First-principles data

With r2SCAN+D3(BJ), we obtain for a two-dimensional crystal of Sc2CF2 (#166) (1-layer-thick film) a heat of formation of -2.69 eV/atom.
Calculations on CoPt4Ni4 (I4/mmm) with HISS yield a density of states within about 0.2 eV of the Fermi energy of 0.386 states/eV per atom, a spin polarisation of the electronic states near the Fermi level of -34.78 % and a maximum local spin moment of 2.416 Bohr magnetons.
With rVV10, we obtain for a Bi substitutional on S (site 4 of 4) in TaWS4 (#160) (on 1 of 16 sublattice sites) an energy of substitution of 2.49 eV.
Calculations on a Cu2GeSeTe2(100) slab (#44) (film 6.4 angstroms in thickness) with HSE06 hybrid DFT yield an IP of 5.14 eV.
Calculations on a neutral Pt-on-Si antisite defect (9-fold site) in Pt2NiSi4 (#166) (28-atom simulation cell, with respect to the elemental phases) with DFT (PBEsol) yield a ΔE_f of 0.55 eV.
With r2SCAN+rVV10+SOC, we obtain for Al substituting for Ga in LaY3Ga4 (P4/mmm) (1 in 16) a density of states within about 0.4 eV of the Fermi energy of 0.447 states/eV per atom.
Calculations on the (11-20) surface of BaTiH4 (R-3m) (3.4 Å film) with DFT (PBEsol) yield a density of states within about 0.2 eV of the Fermi energy of 0.622 states/eV per atom.
Calculations on a Se substitutional on As in In2GaP2As (#164) (on 1 of 4 sublattice sites) with PBEsol+D3(BJ) (remark: doubtful: it includes the strain energy of another functional's geometry) yield an energy of substitution of -1.03 eV.
With HLE17, we obtain for the (001) surface of Rb2CaBr4 (C2/m) (8.1 Å film) a CBM depth below vacuum of 1.94 eV.
Calculations on an Y3C2(11-20) slab (#166) (film 7.2 angstroms in thickness) with vdW-DF3-opt2 yield a work function Φ of 2.80 eV.
Calculations on LaRh2Zn5 (Immm) with r2SCAN meta-GGA yield a mean atomic volume of 17.4 Å³ per atom.
With SOGGA, we obtain for HfVSi (#69) a computed bandgap energy of 0.00 eV.
Calculations on a Ru2Ni3Al5(100) slab (#65) (film 8.1 angstroms in thickness) with r2SCAN+rVV10 (remark: doubtful: it includes the strain energy of another functional's geometry) yield an E_surf of 2.44 J m-2.
Calculations on a LaUAs2(110) slab (#123) (film 11.8 angstroms in thickness) with SevenNet-0 (machine-learned potential) yield an E_surf of 0.58 J m-2.
Calculations on a Pd3S2(10-11) slab (#155) (film 13.1 angstroms in thickness) with optB88-vdW yield a work function Φ of 4.96 eV.
Calculations on Pt5Te (#12) with r2SCAN meta-GGA yield a density of states within about 0.4 eV of the Fermi energy of 0.822 states/eV per atom, a shear modulus (VRH average) of 25.58 GPa, an isotropic Young's modulus in the Voigt–Reuss–Hill (VRH) scheme of 73.81 GPa, a highest zone-center phonon frequency of the computed cell of 155.3 cm^-1, an isotropic Poisson ratio (VRH) of 0.443 and an isotropic aggregate V_P of 3.655 km s⁻¹.